Calculated properties

r2SCAN+rVV10 run on La4Ga2Al (R-3m), Tl at the Ga position, 1 in 8 finished: near-Fermi-level density of states (DOS, window half-width ≈ 0.4 eV) = 0.863 states/eV per atom
r2SCAN+D3(BJ) run on RuCl2Br (Cc) finished: near-Fermi-level density of states (DOS, window half-width ≈ 0.4 eV) = 0.637 states/eV per atom
GGA-PBEsol run on BaPd4Bi2 (P4_2/mnm), Cd at the Bi position, 1 in 8 finished: near-Fermi-level density of states (DOS, window half-width ≈ 0.4 eV) = 0.546 states/eV per atom
TM run on ZrTiNb2N4 (P3m1) finished: near-Fermi-level density of states (DOS, window half-width ≈ 0.4 eV) = 0.330 states/eV per atom